Q: What does r2SCAN+rVV10 give for the ligand transfer F* + AlCl(CH3)2 → Cl* + AlF(CH3)2, which hands Cl to a top Ga atom (originally bonded to 5 F; already with 2 Cl in place of as many F) on GaF$_3$(01$\bar{1}$2) slab at its fivefold-coordinated site (2.01 nm² surface cell) (remark: not checked against measurements)?
A: The adsorption energy E$_{ads}$ prior to reaction, with negative values for exothermic adsorption is -2.36 eV.

Q: What does HSE06-D3(BJ)//r2SCAN+rVV10 give for the etch step (*N)(*O)2Si(OH) + H2O(g) → (*N)(*O)Si(OH)2 + *OH (H2O breaking the Si-O back bond, with a neighbouring group of the surface as the proton's relay) on non-crystalline Si$_2$N$_2$O with functional groups at areal densities of 1.7 nm⁻² (NH$_2$), 3.4 nm⁻² (OH) and 3.4 nm⁻² (NH) (Si site, reactant r(Si-O) = 1.62, 1.63, 1.63 Å and r(Si-N) = 1.71 Å, rupture of the 1.63 Å bond, A$_{cell}$ = 1.18 nm²) (remark: not checked against measurements; one patch of a glass that a learned potential made; one site of one small amorphous model; the surface is metastable, as it has a lower form)?
A: The adsorption energy ΔE$_{ads}$ of the unreacted species (more negative = more strongly bound) is -0.93 eV and the reaction energy at the most favourable site found (product relative to separated reactants) is -0.32 eV.

Task: estimate the HSE06-D3(BJ)//r2SCAN+rVV10 result for the reaction Si-H* + SiH3(NiPr2) → Si-NiPr2* + SiH4 (ligand's swap with surface hydrogen) on hydrogen-passivated Si(100)-2×1 surface with one H bonded to each dimer Si atom (1.18 nm² supercell) (remark: not checked against measurements).
Answer: binding energy of the reactant to the surface (negative if bound) -0.58 eV, reaction energy from separated reactants to separated products 0.31 eV, ΔE$_{rxn}$ (separated reactants → separated products, best site found) -0.39 eV, ΔE$_{rxn}$ from separated reactants to products still adsorbed on the surface 0.03 eV and ΔE$_{des}$ (gaseous product) 0.28 eV

Task: estimate the rev-vdW-DF2//r2SCAN+rVV10 result for the etch step (*Ge)(*Si)(*SiH)GeH + HCl(g) → (*Si)(*SiH)GeHCl + *GeH (HCl breaking the Ge-Ge back bond) on hydrogen-passivated Si$_{0.5}$Ge$_{0.5}$(100)-2×1 surface with a single H bonded to every dimer atom (reactive Ge (initial bond lengths to H, Si, Si, Ge of 1.54, 2.40, 2.46, 2.44 Å), scission of the 2.44 Å bond, 1.22 nm² supercell) (remark: not checked against measurements; one random arrangement of the alloy).
Answer: adsorption energy ΔE$_{ads}$ of the unreacted species (more negative = more strongly bound) -0.21 eV and ΔE$_{rxn}$ from isolated reactants to product 0.26 eV

Task: estimate the r2SCAN+rVV10 result for the reaction O-Ni(C5H5)* + H2S → O-Ni(SH)* + CpH (co-reactant's ligand exchange; following O-H* + NiCp2 → O-Ni(C5H5)* + CpH; the grafted Ni is bonded to one O of the surface) on hydroxylated (101) surface of α-cristobalite SiO$_2$, 4.9 OH nm⁻², all single silanols (1.63 nm² surface cell) (remark: not checked against measurements).
Answer: E$_{ads}$ of the unreacted molecule (negative = bound) -0.58 eV, reaction energy from separated reactants to separated products 0.55 eV, reaction energy ΔE, separated reactants → separated products, at the most favorable site found 0.39 eV, reaction energy to the adsorbed product state, referenced to the separated reactants, before desorption -0.72 eV and energy required to desorb the gaseous product 1.26 eV

Task: estimate the HSE06-D3(BJ)//r2SCAN+rVV10 result for the reaction NH2N(CH3)2(g) → NH2* + N(CH3)2* (dissociative adsorption; NH2 goes to the Sb atom and N(CH3)2 to the Ga atom) at two bonded surface atoms (bare Ga and bare Sb) on clean GaSb(110) (1.58 nm² cell) (remark: not checked against measurements).
Answer: E$_{ads}$ of the unreacted molecule (negative = bound) -1.41 eV and energy of reaction, from isolated reactants to product -1.46 eV

Task: estimate the HSE06-D3(BJ)//r2SCAN+rVV10 result for the reaction O-H* + HfCp(NMe2)3 → O-Hf(C5H5)(NMe2)2* + HNMe2 (first ligand exchange) on hydroxylated hexagonal La2O3(0001), with 10.0 OH per nm² (1.20 nm² supercell) (remark: not checked against measurements; includes a rearrangement of the surface).
Answer: binding energy of the reactant to the surface (negative if bound) -1.61 eV

Task: estimate the r2SCAN+rVV10 result for the reaction H2 → H* + H* (dissociative adsorption) on adsorbate-free RuO$_2$(110) (1.18 nm² surface cell) (remark: not checked against measurements; r2SCAN+rVV10's magnetism here may be an artefact).
Answer: E$_{ads}$ of the unreacted molecule (negative = bound) -0.50 eV, energy of reaction, from isolated reactants to product -1.10 eV and reaction energy relative to the separated reactants, product at the best site found -2.30 eV

Q: What does rev-vdW-DF2//r2SCAN+rVV10 give for the ligand transfer F* + Ga(CH3)3 → CH3* + GaF(CH3)2, which hands CH3 to a top Hf atom (originally bonded to 6 F) on (100) HfF$_4$ (1.52 nm² surface cell) (remark: not checked against measurements)?
A: The adsorption energy E$_{ads}$ prior to reaction, with negative values for exothermic adsorption is -0.76 eV, the reaction energy from the separated reactants to the separated products is 0.94 eV, the reaction energy to the adsorbed products, referenced to the separated reactants, excluding desorption is -0.77 eV and the E$_{des}$(product) is 1.71 eV.

Task: estimate the rev-vdW-DF2//r2SCAN+rVV10 result for the etch step *Sn + *OH + HF(g) → *Sn-F + H2O(g) (HF turning OH into H2O) on hydroxylated rutile SnO2(110), with 4.7 terminal OH and 4.7 bridging OH per nm² (1.29 nm² surface cell) (remark: not checked against measurements; sensitive to the slab's thickness).
Answer: adsorption energy ΔE$_{ads}$ of the unreacted species (more negative = more strongly bound) -0.64 eV, reaction energy from separated reactants to separated products -0.18 eV and reaction energy ΔE at the most favourable site found (isolated reactants to isolated products) -0.18 eV

Task: estimate the r2SCAN+rVV10 result for the ligand transfer F* + B(NMe2)3 → NMe2* + BF(NMe2)2, which hands NMe2 to a top La atom (originally bonded to 9 F) on (0001) LaF$_3$ (1.33 nm² surface cell) (remark: not checked against measurements).
Answer: adsorption energy E$_{ads}$ prior to reaction, with negative values for exothermic adsorption -0.84 eV

Q: What does rev-vdW-DF2//r2SCAN+rVV10 give for the reaction O-H* + In(NMe2)3 → O-In(NMe2)2* + HNMe2 (first ligand exchange) on a-InGaZnO$_4$ slab with a surface OH concentration of 6.9 per nm² (1.16 nm² supercell) (remark: not checked against measurements; one patch of a glass that a learned potential made)?
A: The binding energy of the reactant to the surface (negative if bound) is -2.92 eV, the reaction energy from separated reactants to separated products is -1.63 eV, the ΔE$_{rxn}$ (separated reactants → separated products, best site found) is -2.31 eV, the ΔE$_{rxn}$ from separated reactants to products still adsorbed on the surface is -2.32 eV and the ΔE$_{des}$ (gaseous product) is 0.69 eV.

Q: What does HSE06-D3(BJ)//r2SCAN+rVV10 give for the etch step (*C)2(*CH)CH + HCl(g) → (*C)(*CH)CHCl + *CH (HCl breaking the C-C back bond) on diamond(100)-(2×1), with one H on each dimer atom (1.01 nm² surface cell) (remark: not checked against measurements)?
A: The adsorption energy ΔE$_{ads}$ of the unreacted species (more negative = more strongly bound) is -0.15 eV, the ΔE$_{rxn}$ from isolated reactants to product is 3.39 eV and the reaction energy at the most favourable site found (product relative to separated reactants) is 3.36 eV.

Q: What does ωB97M-V//r2SCAN+rVV10 give for the etch step Br2(g) → Br (on 1 Hf and 1 O) + Br (on 2 Hf), with the surface's Hf-O formed, and Hf-O parted (Br2 breaking its Br-Br bond) on m-HfO$_2$(001), clean surface (1.06 nm² surface cell) (remark: not checked against measurements; the surface is metastable, as it has a lower form)?
A: The adsorption energy E$_{ads}$ prior to reaction, with negative values for exothermic adsorption is -1.16 eV and the reaction energy referenced to the separated reactants is -1.54 eV.

Task: estimate the rev-vdW-DF2//r2SCAN+rVV10 result for the ligand transfer F* + AlCl(CH3)2 → CH3* + AlFCl(CH3), which hands CH3 to a top In atom (originally bonded to 3 O and 3 F) on bixbyite-structure In$_2$O$_3$(111) fluorinated to 3.4 F per nm² (1.78 nm² surface cell) (remark: not checked against measurements; the reagent may bind far more strongly at the surface's O).
Answer: adsorption energy E$_{ads}$ prior to reaction, with negative values for exothermic adsorption -1.96 eV

Task: estimate the RPBE//r2SCAN+rVV10 result for the reaction Ga-N-H* + SiH2I2 → Ga-N-SiH2I* + HI (next cycle's ligand exchange; following N-H* + GaMe3 → N-GaMe2* + CH4 and then N-GaMe2* + NH3 → N-GaMe(NH2)* + CH4 and then N-GaMe(NH2)* + NH3 → N-Ga(NH2)2* + CH4; the grafted Ga is bonded to one N and one NH2 of the surface) on NH$_2$/NH-terminated β-Si$_3$N$_4$(0001) (6.0 and 6.0 nm⁻², respectively) (1.50 nm² supercell) (remark: not checked against measurements).
Answer: binding energy of the reactant to the surface (negative if bound) -0.55 eV, reaction energy from separated reactants to separated products 0.24 eV, ΔE$_{rxn}$ (separated reactants → separated products, best site found) 0.12 eV, ΔE$_{rxn}$ from separated reactants to products still adsorbed on the surface -0.58 eV and ΔE$_{des}$ (gaseous product) 0.82 eV